r²SCAN+rVV10 gives AlEt3 adsorbed on Si0.5Ge0.5(100), with OH on each dimer's Si and H on its Ge, on alternate sides of the row (associative (non-dissociative) adsorption at 0.82 nm⁻²) (remark: one random arrangement of the alloy; at best metastable, as a reacted form is lower in r2SCAN+rVV10) a net Bader charge on the adsorbate of 0.04 e and a vacuum level shift on adsorption of 0.51 eV.